Task: estimate the DFT (r2SCAN) result for cubic Sr<sub>3</sub>Rh<sub>4</sub>Pb<sub>13</sub>(211) (Pm-3n, cubic).
Answer: surface energy 0.69 J/m²

Q: What does r²SCAN+rVV10 give for cubic K<sub>2</sub>Pb<sub>2</sub>O<sub>3</sub>(100) (I2<sub>1</sub>3, cubic)?
A: The surface energy is 0.60 J/m².

Task: estimate the DFT (r2SCAN) result for the (100) surface of Sc5Se2 (C2/c).
Answer: surface energy 1.07 J/m²

Task: estimate the DFT (r2SCAN) result for tetragonal BaNi<sub>2</sub>Zn<sub>9</sub>(312) (I4<sub>1</sub>/amd, tetragonal) (non-spin-polarized).
Answer: surface energy 1.13 J/m²